We ran dielectric-dependent PBE0 on amorphous Al0.6Si0.4O1.7 on monolayer MoTe2 (remark: a learned potential made the glass; this method failed its lab check) and found that its theoretical E<sub>g</sub>,ins is 8.140 eV. When GaN with an amorphous Si<sub>0.9</sub>Zr<sub>0.1</sub>O<sub>1.22</sub>N<sub>0.52</sub> overlayer is calculated with dielectric-dependent PBE0 (remark: a learned potential made the glass), the theoretical E<sub>g</sub>,ins is 6.693 eV. We ran r²SCAN+rVV10 on the TaC(100)/1L-SnS junction (remark: the sheet didn't stay whole) and found that its unrelaxed separation energy per unit area is 0.833 J m-2, its height of the monolayer above the substrate surface is 2.881 angstrom, its work function Φ of the contact is 3.673 eV and its change in vacuum level upon adsorption of the 2D material is -0.032 eV. We ran r²SCAN+rVV10 on Pm-3n V3Sb(100) on Fd-3m SrPd2(100) and found that its work of separation (WoS) is 2.78 J m-2, its shortest interatomic distance across the interface is 2.32 angstrom and its ΔΦ (V<sub>3</sub>Sb relative to SrPd<sub>2</sub>) is -0.31 eV.